Computed values

Formula, Space group, System, Theory, Remark, Result
BiInI2Br4, P1, "sheet, 3 layers", rVV10, -, mean distance to the nearest neighbour 2.834 Å; height between the outermost atoms 16.80 Å; mean spacing of the layers 6.561 Å
GeSi5, Imm2, "point defect V_Ge⁰, 30-atom cell, Si-rich", r2SCAN, doubtful: it includes the strain energy of another functional's geometry, defect formation energy 4.14 eV
ordered Mg0.5Zn0.5Cl2, C2/m, "2D form, 2 layers", HSE06@PBE, -, theoretical smallest direct gap 6.058 eV
SrSnSe2, R-3m, "(11-20) facet, 8.8 Å film", PET-MAD-S 1.6 (machine-learned potential), -, surface energy 0.45 J/m²
ScAg, -, "(110) film, about 7 Å thick", r2SCAN, -, theoretical band gap 0.00 eV
ordered Hf0.8Zr0.2S2, C2/m, -, PBE+D3(BJ), doubtful, mean electron mass 0.58 electron masses
SiO2, P1, "point defect N_O (site 3 of 8), 1 in 16", PBE, -, net spin moment of the cell 1 μB; largest spin moment on one atom 0.509 μB
tavorite LiHFePO5, -, "point defect V_O⁰ (site 1 of 5), 36-atom cell", PBE, not the ground state, mean outward shift of the defect site's first shell of neighbours -1.218 Å; largest shift of a host atom 1.227 Å
ordered Ge1.5Si1.5N4, P-6, "point defect In_Si, 1 in 6", r2SCAN, -, theoretical widest gap near the Fermi level 3.137 eV; theoretical gap between filled and empty levels 0.000 eV
Cu3In2AlO6, C2/m, "(1 0 0) facet, 7.1 Å film", PBE, -, electron affinity 5.43 eV
Na6AuAgO4, Cmmm, -, HSEsol, -, theoretical band gap 3.00 eV
Ag2CuAl, I-4m2, -, PBEsol, -, lattice constant a 3.856 Å; lattice constant c 7.994 Å; density 8.555 g/cm³; mean distance to the nearest neighbour 2.727 Å; shortest distance between two atoms 2.727 Å
BaSrTi2O6, P4/mmm, "point defect H_i⁰, 30-atom cell", PBE, -, largest shift of a host atom 0.680 Å
ordered TiGe0.25Si1.75, C2, -, PBE, -, lattice constant a 8.602 Å; lattice constant b 8.318 Å; lattice constant c 4.834 Å
FeSi-type CoSi, -, "(0 0 1) facet, 4.4 Å film", PBE, -, mean distance to the nearest neighbour 2.288 Å; distance between the film's outermost nuclei 2.842 Å; shortest distance between two atoms 2.275 Å
In5GaN6, P3m1, "point defect V_N⁰ (site 6 of 6), 36-atom cell", PBEsol, -, mean outward shift of the defect site's first shell of neighbours -0.052 Å; largest shift of a host atom 0.150 Å